With r2SCAN+rVV10//rev-vdW-DF2, we obtain for the reaction Ru(C6H6)(chd)* → Ru(cyclo[CH2CHCHCHCHCH])(C6H6)* + H* on Ru(10-15) precovered with 1.2 chd per nm² (1.69 nm² cell, chd: 1,3-cyclohexadiene) (remark: the same calculation in rev-vdW-DF2 missed its lab check on clean surfaces' barriers; DFT didn't follow the whole path) an apparent activation barrier, referenced to the gas-phase reactant of -3.35 eV. Calculations on the elementary step HCOOH(ad) → HCOO(ad) + H(ad) on acac-modified Rh(211) (ligand density 1.7 nm⁻²) (1.78 nm² cell, acac: acetylacetonate) with rev-vdW-DF2 (remark: this method missed its lab check on clean surfaces' barriers; any barrier to entering the layer is left out) yield an apparent activation barrier, referenced to the gas-phase reactant of -0.65 eV.